With r²SCAN on r²SCAN+rVV10 geometries, we obtain for a surface Ir atom (bonded to 9 Ir, and to 2 C and Co of the adsorbate; 0.2 Å above the adsorbate-free surface's top heavy atom) beside intact adsorbed CoCp2 on uncovered (111) face of iridium (coverage 0.98 per nm²) (remark: partly dissociated, with a bond stretched by over 18%) a Bader charge of Ir (ground state) of -0.01 e and a Bader charge of Ir (with the core hole, counting its charge) of -0.16 e.